Simulation summary

We ran rev-vdW-DF2 on Ru(acac)3(ads) → Ru(CH3C(O)CHC(CH2)O)(acac)2(ads) + H(ads) on Al-precovered Ru(10-15) (5.9 Al/nm²) (1.69 nm² cell, acac: acetylacetonate) and found that its C-H distance in the transition state (breaking bond) is 1.49 Å, its magnitude of the transition state's imaginary frequency (rigid slab) is 948 cm-1 and its net Bader charge on the adsorbate in the transition state is -1.76 e. When the reaction CH3CH(CH3)OH* → CH3C(CH3)OH* + H* on Rh(111) precovered with 1.9 (MeCp) per nm² (1.57 nm² cell) is calculated with rev-vdW-DF2, the C-H distance in the transition state (breaking bond) is 1.57 Å, the magnitude of the transition state's imaginary frequency (rigid slab) is 884 cm-1, the net Bader charge on the adsorbate in the transition state is -0.04 e and the zero-point correction to the forward barrier is -0.19 eV. When the reaction cyclo[C(CH3)CH2CH2CH2CH2]* → cyclo[C(CH3)CH2CH2CH2CH]* + H* on Si-terminated HfSi(210) (axes b < c < a) is calculated with rev-vdW-DF2, the C-H distance in the transition state (breaking bond) is 1.57 Å, the magnitude of the transition state's imaginary frequency (rigid slab) is 819 cm-1, the net Bader charge on the adsorbate in the transition state is -0.54 e and the zero-point correction to the forward barrier is -0.14 eV. When the surface reaction Mo(C6H6)2* → Mo(cyclo[CCHCHCHCHCH])(C6H6)* + H* on Mo(321) precovered to 6.6 × 10¹⁴ CO per cm² (1.67 nm² of surface per periodic cell) is calculated with rev-vdW-DF2, the C-H distance in the transition state (breaking bond) is 1.45 Å, the magnitude of the transition state's imaginary frequency (rigid slab) is 998 cm-1, the net Bader charge on the adsorbate in the transition state is -1.27 e and the zero-point correction to the forward barrier is -0.14 eV. We ran rev-vdW-DF2 on the reaction Ir(C2H4)2(acac)* → Ir(CH3C(O)CC(CH3)O)(C2H4)2* + H* on Ir(211) precovered with 2.2 Si per nm² (1.82 nm² cell, acac: acetylacetonate) and found that its C-H distance in the transition state (breaking bond) is 1.46 Å, its magnitude of the transition state's imaginary frequency (rigid slab) is 740 cm-1, its net Bader charge on the adsorbate in the transition state is -0.91 e and its zero-point correction to the forward barrier is -0.16 eV. We ran rev-vdW-DF2 on the reaction Ni(CH2CHCH2)(Cp)* → Ni(CH2CHCH)(Cp)* + H* on Al/Ni-terminated NiAl(110) precovered with 5.3 CH3 per nm² (0.94 nm² cell) and found that its C-H distance in the transition state (breaking bond) is 1.68 Å, its magnitude of the transition state's imaginary frequency (rigid slab) is 658 cm-1, its net Bader charge on the adsorbate in the transition state is -0.30 e and its zero-point correction to the forward barrier is -0.20 eV. We ran rev-vdW-DF2 on CH3CH* → CH3C* + H* over the clean Al-terminated D023-ZrAl3(110) surface and found that its C-H distance in the transition state (breaking bond) is 1.72 Å, its magnitude of the transition state's imaginary frequency (rigid slab) is 911 cm-1, its net Bader charge on the adsorbate in the transition state is -2.04 e and its zero-point correction to the forward barrier is -0.16 eV. When the reaction Ni(iPr-dad)2* → Ni(CH3CH(CH3)NCHCHNC(CH3)CH3)(iPr-dad)* + H* on Ni/Si-terminated NiSi(111) precovered with 7.8 Ni per nm² (1.54 nm² cell, iPr-dad: 1,4-diisopropyl-1,4-diazabutadiene) is calculated with rev-vdW-DF2 (remark: the barrier may be too high, as the path starts above the reactants' lowest state), the C-H distance in the transition state (breaking bond) is 1.54 Å, the magnitude of the transition state's imaginary frequency (rigid slab) is 682 cm-1, the net Bader charge on the adsorbate in the transition state is -0.76 e and the zero-point correction to the forward barrier is -0.17 eV.